DFT results

Compound & Symmetry & System & Functional & Remark & Maximum zone-center phonon frequency (no LO-TO splitting) [cm-1] \\
\hline
ordered Mg$_{0.5}$Cd$_{0.5}$WO$_3$ & No. 146 & - & PET-OMAD-S (machine-learned potential) & without LO-TO splitting & 689 \\
In4Se3S & P3m1 & - & MACE-MPA-0+D3(BJ) (machine-learned potential) & without LO-TO splitting & 268 \\
CuNaSe & No. 129 & - & r2SCAN & without LO-TO splitting & 187 \\
ordered GaP$_{0.375}$As$_{0.25}$Sb$_{0.375}$ & No. 6 & - & SevenNet-0 (machine-learned potential) & without LO-TO splitting & 316 \\
Al$_5$Cu$_3$Pt$_2$ & No. 123 & - & EAM (force field) & doubtful: it relaxed to a cell whose proportions differ from the given one's by over 8%; without LO-TO splitting & 301 \\
CuPt-ordered In$_{0.5}$Ga$_{0.5}$Sb & No. 160 & -2.4% biaxial strain in the (0001) plane & PET-OMat-S (machine-learned potential) & without LO-TO splitting & 199 \\
HfSSe & - & free-standing 2D crystal & LDA & without LO-TO splitting & 313 \\
ordered Cd$_{0.5}$Zn$_{0.5}$O & No. 156 & - & PET-OMat-S (machine-learned potential) & without LO-TO splitting & 511 \\
AuInSTe & No. 24 & - & PET-OMat-S (machine-learned potential) & without LO-TO splitting & 253 \\
Ge$_3$KP$_3$ & No. 26 & - & SevenNet-l3i5 (machine-learned potential) & without LO-TO splitting & 337 \\
Ga2PSb & P-4m2 & on the lattice of Ga2AsSb & PET-OMAD-S (machine-learned potential) & without LO-TO splitting & 295 \\
GaGe & No. 216 & on the lattice of SnGe & PBE & without LO-TO splitting & 127 \\